Compound	Symmetry	Case	Functional	Remark	Result	experiment
Cd5Mg3S6Se2	Cm	-	DFT-r2SCAN	-	cell length a 27.91 Å; lattice parameter b 4.159 Å; lattice parameter c 7.185 Å	-
cobalt nickel arsenide CoNiAs	F-43m	(110)-oriented surface, thickness t = 5.7 Å	HSE03	doubtful: it includes the strain energy of another functional's geometry	γ_surf 1.4 J/m²	-
CsGaO2	C2/m	-	SevenNet-0 (machine-learned potential)	-	average volume per atom 15 Å³ per atom	-
BaReF6	R-3m	-	DFT-HSE06	-	calculated Eg 4.1 eV	-
Ti2Ta2Zn intermetallic	Fmmm	(001)-oriented surface, thickness t = 11.0 Å	DFT-HSE06	-	calculated Eg 0.0 eV	-
cesium chromium selenide CsCrSe2	R-3m	(11-20)-oriented surface, thickness t = 9.6 Å	DFT-HSE06	-	net magnetization 0.8 μB per atom	-
Ga4In2S3Te3	-	point defect I_{Te} (next to 3 Ga) in a sheet, site fraction 1/9	DFT-r2SCAN	doubtful	substitution energy 1.0 eV	-
TaPt6Al intermetallic	P4/mmm	point defect Si_{Al}, site fraction 1/4	DFT-HSE06	-	electronic density of states near the Fermi level (within about 0.4 eV) 0.204 states/eV per atom	-
Cd5S3Se2(100) surface	Immm	thickness t = 3.9 Å	DFT-PBEsol	-	γ_surf 0.4 J/m²	-
In5Cl3I2	C2/m	-	GW (G0W0 from PBEsol)	-	calculated Eg (direct) 2.202 eV	-
magnesium mercury zinc telluride MgHg2ZnTe4	P3m1	point defect Ag_{Zn}, site fraction 1/4	mBEEF	doubtful: it includes the strain energy of another functional's geometry	substitution energy 1.0 eV	-
PtPdAgGa	P4mm	-	mBEEF	-	electronic density of states near the Fermi level (within about 0.4 eV) 0.254 states/eV per atom	-
scandium sulfide Sc5S2	C2/c	(001)-oriented surface, thickness t = 6.2 Å	DFT-HSE06	doubtful: it includes the strain energy of another functional's geometry	γ_surf 1.3 J/m²	-
Ti2VC2	C2/m	neutral V vacancy, 30-atom cell	DFT-PBEsol	doubtful: the average over energy may be far from the value at the Fermi level itself, and can even change the other way	electronic density of states near the Fermi level (within about 0.4 eV) 0.559 states/eV per atom	-
La2Ag3InAl4 intermetallic	P-4m2	point defect V_{Ag} (q = 0) (5-fold site), 30-atom simulation cell	DFT-HSE06	-	electronic density of states near the Fermi level (within about 0.4 eV) 0.400 states/eV per atom	-
LaYBC2	I4mm	(100) surface, 9.4 Å film	BEEF-vdW	doubtful: it includes the strain energy of another functional's geometry	γ_surf 1.5 J/m²	-
scandium zirconium nitride Sc2Zr2N3	-	(001) slab, film thickness ~11 Å, plane indexed on the ordered lattice	DFT-PBEsol	-	electron work function 3.5 eV	-
MgYAu2	P4/mmm	(110) surface, 4.8 Å film	HSE12s	-	calculated Eg 0.0 eV	-
orthorhombic GeNi(001) surface	-	thickness t = 5.7 Å	DFT-PBEsol	-	calculated Eg 0.0 eV	-
Pt4In7Fe intermetallic	Immm	two dopants in close proximity	DFT-HSE06	doubtful: it includes the strain energy of another functional's geometry	pair binding energy (negative = bound) -0.341 eV	-
MnFe8Pt3 intermetallic	P2/m	point defect Au_{Pt} (next to 11 Fe and 1 Mn), site fraction 1/6	MACE-MPA-0 (machine-learned potential)	not the ground state	substitution energy 0.9 eV	-
barium palladium tin antimonide BaPd2SnSb	P21/m	(010)-oriented surface, thickness t = 4.7 Å	WC	-	electron work function 3.3 eV	-
TaIrSi	Pnma	Bi substituting for Ir, 1 in 8	vdW-DF3-opt1	-	electronic density of states near the Fermi level (within about 0.4 eV) 0.449 states/eV per atom	-
Fe5Pt4Ni intermetallic	Pmmm	(110)-oriented surface, thickness t = 4.3 Å	DFT-HSE06	doubtful	spin polarisation near the Fermi level -9.14 %	-
strontium nickel oxide SrNi4O8	R-3m	-	N12-SX	-	calculated widest DOS gap near the Fermi level EF 1.179 eV; calculated E_LUMO − E_HOMO 1.179 eV; largest on-site spin moment 1.651 μ_B	-
Pt3Se5Te3Zr	P3m1	point defect V_{Se} (q = 0) (site 3 of 5), 36-atom simulation cell	DFT (LDA)	-	electronic density of states near the Fermi level (within about 0.4 eV) 0.389 states/eV per atom	-
niobium chromium phosphide NbCrP	P-62m	-	DFT-r2SCAN	-	net magnetization 0.0 μB per atom	-
Ge7SnTe4	Cm	-	rVV10	-	B0 36 GPa	-
CoCr2SSe3	P1	point defect V_{Se} (q = 0) (site 3 of 3), 28-atom simulation cell	DFT-HSE06	-	electronic density of states near the Fermi level (within about 0.4 eV) 0.081 states/eV per atom; spin polarisation near the Fermi level -2.91 %; net magnetic moment of the simulation cell (spin only) 1.999 μ_B; largest on-site spin moment 3.201 μ_B	-
orthorhombic CoSe2	Pnnm	-	BEEF-vdW	-	calculated Eg 0.0 eV	CoSe2 (pyrite, Pa-3): band gap 0 eV (a metal, no gap)
Mo3WPt8 intermetallic	C2/m	-	EAM (force field)	-	polycrystalline transverse sound velocity 1.282 km/s; Debye temperature (elastic) 173.8 K	-
Al8IrNi2PtRu4	Fmm2	-	PET-OMat-S (machine-learned potential)	-	polycrystalline transverse sound velocity 3.413 km/s; Debye temperature (elastic) 476.8 K	-